Q: What does r2SCAN meta-GGA give for Sb on Si's site in β-Si3N4 (P63/m) (charge -1)?
A: The net Bader charge of one silicon atom located 3.6 Å from the centre of the defect is 3.07 e, the net Bader charge of one nitrogen atom located 3.7 Å from the centre of the defect is -2.31 e, the net Bader charge of one silicon atom located 3.7 Å from the centre of the defect is 3.07 e, the net Bader charge of one nitrogen atom located 4.1 Å from the centre of the defect is -2.31 e, the net Bader charge of one nitrogen atom located 5.0 Å from the centre of the defect is -2.32 e and the net Bader charge of one nitrogen atom located 5.3 Å from the centre of the defect is -2.32 e.